Simulation summary

| formula | space group | theory | result |
|---|---|---|---|
| NiTaO₄ | P2/c, No. 13 | r2SCAN+U | mean on site force constant (Ni) 340 N/m; mean on site force constant (Ta) 400 N/m; mean on site force constant (O) 222 N/m |
| SrGaF₅ | C2/c, No. 15 | r2SCAN | mean on site force constant (Sr) 141 N/m; mean on site force constant (Ga) 372 N/m; mean on site force constant (F) 121 N/m |
| ZnIn₂Te₂S₂ | P1, No. 1 | r2SCAN+rVV10 | mean on site force constant (Zn) 93 N/m; mean on site force constant (In) 136 N/m; mean on site force constant (Te) 112 N/m; mean on site force constant (S) 122 N/m |
| CsSn | P4̄3n, No. 218 | r2SCAN | mean on site force constant (Cs) 19 N/m; mean on site force constant (Sn) 76 N/m |
| Zn₂InCr₃S₈ | R3̄m, No. 166 | r2SCAN | mean on site force constant (Zn) 96 N/m; mean on site force constant (In) 156 N/m; mean on site force constant (Cr) 188 N/m; mean on site force constant (S) 149 N/m |
| YPdAs | Pnma, No. 62 | r2SCAN | mean on site force constant (Y) 128 N/m; mean on site force constant (Pd) 64 N/m; mean on site force constant (As) 136 N/m |
| Ag₂InGaS₄ | I4̄, No. 82 | r2SCAN | mean on site force constant (Ag) 44 N/m; mean on site force constant (In) 157 N/m; mean on site force constant (Ga) 175 N/m; mean on site force constant (S) 138 N/m |
| CaSc2MoO6 | P1 | r2SCAN+U | mean on site force constant (Ca) 155 N/m; mean on site force constant (Sc) 248 N/m; mean on site force constant (Mo) 406 N/m; mean on site force constant (O) 186 N/m |
| tripotassium tetracyanocuprate | R3c, No. 161 | r2SCAN | mean on site force constant (K) 32 N/m; mean on site force constant (Cu) 166 N/m; mean on site force constant (C) 646 N/m; mean on site force constant (N) 591 N/m |
| RbMgP | P4/nmm, No. 129 | r2SCAN+rVV10 | mean on site force constant (Rb) 34 N/m; mean on site force constant (Mg) 93 N/m; mean on site force constant (P) 98 N/m |
| PdSb₂O₆ | P4₂/mnm, No. 136 | r2SCAN | mean on site force constant (Pd) 253 N/m; mean on site force constant (Sb) 503 N/m; mean on site force constant (O) 227 N/m |
| Ba₂VO₄ | P2₁/c, No. 14 | r2SCAN+U | mean on site force constant (Ba) 95 N/m; mean on site force constant (V) 502 N/m; mean on site force constant (O) 161 N/m |
| indium monotelluride | R3̄m, No. 166 | r2SCAN+rVV10 | mean on site force constant (In) 111 N/m; mean on site force constant (Te) 94 N/m |
| PrBi₂O₄I | P4/mmm, No. 123 | r2SCAN | mean on site force constant (Pr) 195 N/m; mean on site force constant (Bi) 184 N/m; mean on site force constant (O) 135 N/m; mean on site force constant (I) 38 N/m |
| Ga2TeSe2 | I41md | r2SCAN+rVV10 | mean on site force constant (Ga) 151 N/m; mean on site force constant (Te) 96 N/m; mean on site force constant (Se) 139 N/m |
| Pb3(PO4)2 | C2/c | r2SCAN | mean on site force constant (Pb) 99 N/m; mean on site force constant (P) 947 N/m; mean on site force constant (O) 294 N/m |
| indium tantalate | Pnc2, No. 30 | r2SCAN | mean on site force constant (In) 261 N/m; mean on site force constant (Ta) 532 N/m; mean on site force constant (O) 229 N/m |
| BaAlSi₄O₃N₅ | Cmc2₁, No. 36 | r2SCAN | mean on site force constant (Ba) 68 N/m; mean on site force constant (Al) 445 N/m; mean on site force constant (Si) 621 N/m; mean on site force constant (O) 319 N/m; mean on site force constant (N) 435 N/m |
| Ti₂Ni₂Sn | P4₂/mnm, No. 136 | r2SCAN | mean on site force constant (Ti) 123 N/m; mean on site force constant (Ni) 130 N/m; mean on site force constant (Sn) 147 N/m |
| BaRhIrO₆ | P312, No. 149 | r2SCAN | mean on site force constant (Ba) 63 N/m; mean on site force constant (Rh) 544 N/m; mean on site force constant (Ir) 712 N/m; mean on site force constant (O) 209 N/m |
| NiScF5 | C2/c | r2SCAN+U | mean on site force constant (Ni) 252 N/m; mean on site force constant (Sc) 288 N/m; mean on site force constant (F) 128 N/m |
| Ru₂Si | Pnma, No. 62 | r2SCAN | mean on site force constant (Ru) 239 N/m; mean on site force constant (Si) 165 N/m |
| CrGeNbO6 | P42nm | r2SCAN+U | mean on site force constant (Cr) 343 N/m; mean on site force constant (Ge) 381 N/m; mean on site force constant (Nb) 439 N/m; mean on site force constant (O) 249 N/m |
| Cs₂AlP₃O₁₀ | P2₁/c, No. 14 | r2SCAN | mean on site force constant (Cs) 32 N/m; mean on site force constant (Al) 298 N/m; mean on site force constant (P) 1053 N/m; mean on site force constant (O) 383 N/m |
| cadmium germanium phosphide chalcopyrite | - | r2SCAN | mean on site force constant (Cd) 97 N/m; mean on site force constant (Ge) 204 N/m; mean on site force constant (P) 176 N/m |
| stannous sulfate | P1̄, No. 2 | r2SCAN+rVV10 | mean on site force constant (Sn) 118 N/m; mean on site force constant (S) 1181 N/m; mean on site force constant (O) 341 N/m |
| holmium chromate | I4₁22, No. 98 | r2SCAN+U | mean on site force constant (Ho) 207 N/m; mean on site force constant (Cr) 735 N/m; mean on site force constant (O) 235 N/m |
| KFeBr₃ | Pnma, No. 62 | r2SCAN+U+rVV10 | mean on site force constant (K) 28 N/m; mean on site force constant (Fe) 80 N/m; mean on site force constant (Br) 59 N/m |
| CdSbP | C2 | r2SCAN+rVV10 | mean on site force constant (Cd) 67 N/m; mean on site force constant (Sb) 126 N/m; mean on site force constant (P) 156 N/m |
| SrTb₂S₄ | Pnma, No. 62 | r2SCAN | mean on site force constant (Sr) 63 N/m; mean on site force constant (Tb) 138 N/m; mean on site force constant (S) 101 N/m |
| ScIr₃Si₇ | R3̄c, No. 167 | r2SCAN | mean on site force constant (Sc) 74 N/m; mean on site force constant (Ir) 312 N/m; mean on site force constant (Si) 185 N/m |
| Ba₂CuTaO₆ | Fm3̄m, No. 225 | r2SCAN | mean on site force constant (Ba) 129 N/m; mean on site force constant (Cu) 199 N/m; mean on site force constant (Ta) 401 N/m; mean on site force constant (O) 161 N/m |